DFT results

## SrPt<sub>3</sub>Ag<sub>2</sub> intermetallic (#191)
r2SCAN meta-GGA results
volume: 19.5 Å³/atom

## niobium aluminum carbide (Nb<sub>2</sub>AlC) (#166)
PET-OMAD-S (machine-learned potential) results
volume: 14.5 Å³/atom